Computed values

Formula & Symmetry & Case & Functional & Remark & Result \\
\hline
osmium(0001) in contact with ζ-Fe2N-structured dimolybdenum carbide (111) & - & - & r2SCAN+rVV10 & - & interface separation energy 4.20 J/m^2; work of adhesion (capped at twice the metal surface energy) 4.20 J/m^2; Young's contact angle 81.2 °; interface distance d_int 1.76 Å \\
V5C2 & C2/c, No. 15 & - & DFT (r2SCAN) & - & −ΔE for reaction with Mg(s) 0.00 eV per Mg atom; first-stage gravimetric Mg uptake capacity 0.0 % \\
copper(I) tetracyanoborate & P-43m, No. 215 & (111)-oriented surface & DFT (r2SCAN) & may be polar & surface formation energy 0.4 J/m^2 \\
Cc copper germanium sulfide (010)/I41/amd titanium dioxide (101) stack & - & - & r2SCAN+rVV10 & - & work of separation per unit area 0.977 J/m^2; shortest nearest-neighbor distance across the interface 1.83 Å; interfacial dipole energy -0.0119 eV \\